Simulation summary

Compound & Symmetry & Case & experiment & Functional & Result \\
\hline
HfZrV2S8 & C2/m & - & - & LDA & calculated band gap 0.0 eV \\
HfMnGe & P-62m, no. 189 & (10-10) surface, 17.0 Å film & - & SevenNet-0 (machine-learned potential) & γ_surf 1.9 J/m^2 \\
lutetium(III) oxide & P-3m1, no. 164 & (0001) surface, 5.6 Å film & Lu2O3 (Ia-3): electron affinity 2 eV & r²SCAN & CBM depth below vacuum 2.6 eV \\
Li2ClF & P4/mmm, no. 123 & (110) surface, 11.8 Å film & - & GGA-PBEsol & CBM depth below vacuum 1.1 eV \\